DFT results

IGZO (space group P2/m, #10), aluminum-oxygen pair (Al_Ga–O_i), Ga and Zn ordered in rows, charge +1, spin 1/2, about Cs symmetry, nucleus: In with 6 O at 2.09 to 2.27 Å, 3.01 Å from the atom with the most spin, mean of 2 alike / DD-PBE0 on HSE06 geometries / indium-115 quadrupole coupling constant eQV_zz/h: 187 MHz / atomic spin population (Voronoi partitioning): 0.004 electrons
bixbyite In2O3 (space group Ia-3), interstitial F, charge 0, spin 1/2, about C1 symmetry, nucleus: In with 6 O at 2.10 to 2.23 Å, 2.11 Å from the atom with the most spin / PBEsol on HSE06 geometries / indium-115 quadrupole coupling constant eQV_zz/h: 140 MHz / atomic spin population (Voronoi partitioning): -0.003 electrons